NaScGe2O6 (C2/c) | DFT-HSE06 | calculated least direct gap: 5.70 eV | calculated band gap with spin-orbit coupling: 5.63 eV
PbYCuS3 (Pnma) | DFT-HSE06 | calculated least direct gap: 2.49 eV | calculated band gap with spin-orbit coupling: 2.09 eV
CuZr3(P2O7)4 (P1) | PBE0 | calculated least direct gap: 2.22 eV | density: 2.99 g/cm³ | energy above competing phases: 106 meV/atom
Cr8O21 (P-1) | DFT-HSE06 | calculated least direct gap: 2.59 eV
LaSeS (P21/c) | DFT-r2SCAN | calculated least direct gap: 1.22 eV
LiSnSe2 (Cm) | DFT-HSE06 | calculated least direct gap: 2.26 eV | calculated band gap with spin-orbit coupling: 2.02 eV | density: 4.39 g/cm³ | energy above competing phases: 32 meV/atom
Ba3Mn2RuO9 (R-3m) | DFT-HSE06 | calculated least direct gap: 1.39 eV | calculated band gap with spin-orbit coupling: 1.36 eV
jeppeite (K2Ti6O13) (C2/m) | DFT-r2SCAN | calculated least direct gap: 3.37 eV; vs observed: band gap 3.5 eV (powder)